First-principles data

HfF$_4$(100) with a single HfF$_4$ unit added, reaction Hf* + F* + H2(g) → HfH* + HF(g) at the added Hf atom (originally bonded to 6 F), periodic surface cell, 1.52 nm² in area / ωB97M-V//r²SCAN+rVV10 (remark: not checked against measurements) / reaction energy of the ligand uptake step 1.95 eV
MgF$_2$(110) slab, reaction Mg(CH3)* + F* + CH4(g) → Mg(CH3)2* + HF(g) at a top Mg atom (originally bonded to 5 F), periodic surface cell, 1.58 nm² in area / ωB97M-V//r²SCAN+rVV10 (remark: not checked against measurements; a state may be metastable) / reaction energy of the ligand uptake step 3.54 eV
amorphous Al$_2$O$_3$ with 7.2 F/nm², reaction Al* + F* + H(Me2amd)(g) → Al(Me2amd)* + HF(g) (Me2amd = N,N'-dimethylacetamidinate) at a top Al atom (originally bonded to 2 O and 2 F), periodic surface cell, 1.11 nm² in area / ωB97M-V//r²SCAN+rVV10 (remark: not checked against measurements; one patch of a glass that a learned potential made; the surface is metastable, as it has a lower form) / reaction energy of the ligand uptake step -0.32 eV
alpha-AlF$_3$ (01-12) slab with one surplus AlF$_3$ formula unit on the surface, reaction AlBr2* + F* + SiBr4(g) → AlBr3* + SiFBr3(g) at the added Al atom (originally bonded to 5 F), periodic surface cell, 1.92 nm² in area / ωB97M-V//r²SCAN+rVV10 (remark: not checked against measurements; a state may be metastable) / reaction energy of the ligand uptake step -0.06 eV